DFT results

* SnGeO4 (P-421m): PET-OMAD-S (machine-learned potential) V/N 10.8 A^3/atom
* w-boron nitride, (11-20)-oriented surface, 7.6 Å thick film: DFT (PBEsol) average nearest-neighbor distance 1.494 Å, geometric slab thickness excluding atomic radii 6.273 Å, minimum atomic pair distance r_min 1.414 Å
* hafnium(IV) silicate (I41/amd), (110)-oriented surface, 11.7 Å thick film: DFT (PBEsol) electron affinity χ 3.46 eV
* Si3Ge5 (Pmm2), neutral Ge vacancy (site 3 of 4), under +0.75% of biaxial strain in the (100) plane ({110} on the underlying cubic axes), 32-atom cell: DFT (PBEsol) theoretical E_LUMO − E_HOMO 0.000 eV
* Sc4InAl2N7 (Cm): DFT (PBE) enthalpy of formation -1.30 eV per atom
* Fe2CoAu (Pmmm), (110)-oriented surface, 4.3 Å thick film: DFT (PBE) net magnetization 1.91 μB per atom
* BaPtSi3 (I4mm): DFT (PBEsol) enthalpy of formation -0.71 eV per atom
* TiCoSi (P31m), neutral Va_Co, 27-atom simulation cell: vdW-DF-C09 N(E) within ~0.4 eV of EF 0.699 states/eV per atom